Calculated properties

Task: estimate the MACE-MPA-0+D3(BJ) (machine-learned potential) result for SrCaPCl (No. 123).
Answer: VRH shear modulus G 30.27 GPa, E_VRH 74.74 GPa, second-order elastic constant C11 76.51 GPa, second-order elastic constant C12 30.59 GPa, second-order elastic constant C13 16.24 GPa and second-order elastic constant C33 154.6 GPa

Q: What does PET-OMat-S (machine-learned potential) give for SnGeSeTe (No. 8) (remark: doubtful: the cell is unstable against strain in DFT)?
A: The VRH shear modulus G is 14.09 GPa, the E_VRH is 36.40 GPa, the Hill-averaged Poisson ratio is 0.291, the polycrystalline P-wave velocity is 2.880 km s⁻¹, the v_t (polycrystal) is 1.562 km s⁻¹ and the θ_D from the mean sound velocity is 169.7 K.

Q: What does PET-OMat-S (machine-learned potential) give for NaZnH3 (Pm-3m)?
A: The VRH shear modulus G is 27.29 GPa, the E_VRH is 69.08 GPa, the second-order elastic constant C11 is 77.54 GPa, the second-order elastic constant C12 is 34.94 GPa and the second-order elastic constant C44 is 32.21 GPa.

Q: What does PET-OMat-S (machine-learned potential) give for Hg3PbS4 (No. 221)?
A: The VRH shear modulus G is 21.56 GPa, the E_VRH is 57.97 GPa and the highest Γ-point phonon frequency of the simulation cell is 200.8 cm-1.

Q: What does PET-OMat-S (machine-learned potential) give for BaSrC4N4S4 (C2)?
A: The VRH shear modulus G is 11.11 GPa, the E_VRH is 28.11 GPa, the highest Γ-point phonon frequency of the simulation cell is 2079 cm-1, the energy relative to the composition-weighted average of BaC2N2S2 and SrC2N2S2 in their C2/c forms is 1.070 meV/atom, the Hill-averaged Poisson ratio is 0.265 and the polycrystalline P-wave velocity is 3.715 km s⁻¹.

Q: What does PET-MAD-S 1.6 (machine-learned potential) give for TiMoSi2 (Pmn21) (remark: doubtful: it relaxed to a cell whose proportions differ from the given one's by over 8%)?
A: The VRH shear modulus G is 98.20 GPa and the E_VRH is 248.1 GPa.

Task: estimate the PBEsol result for In5P4Sb (No. 160).
Answer: VRH shear modulus G 16.60 GPa, E_VRH 45.54 GPa, second-order elastic constant C11 83.17 GPa, second-order elastic constant C12 60.02 GPa, second-order elastic constant C13 34.01 GPa and second-order elastic constant C33 111.7 GPa

Q: What does PET-MAD-S 1.6 (machine-learned potential) give for SnGeSTe (No. 160) (remark: doubtful: it relaxed to a cell whose proportions differ from the given one's by over 8%)?
A: The VRH shear modulus G is 16.82 GPa, the E_VRH is 41.51 GPa, the second-order elastic constant C11 is 69.84 GPa, the second-order elastic constant C12 is 19.07 GPa, the second-order elastic constant C13 is 21.00 GPa and the second-order elastic constant C33 is 20.70 GPa.